First-principles data

Task: estimate the hybrid DFT (HSE06) result for a Sc_Hf-C_O pair in monoclinic HfO2 (charge +1, spin 1, on the O site with 3 Hf at a mean 2.08 Å, about C1 symmetry, nucleus: Sc with 6 O at 2.06 to 2.19 Å and 1 C at 2.31 Å, part of the defect, 2.31 Å from the atom with the most spin) (remark: not checked against measurements; the ground state is unsure).
Answer: quadrupole coupling eQVzz/h of ⁴⁵Sc 16.3 MHz and field-gradient asymmetry η 0.59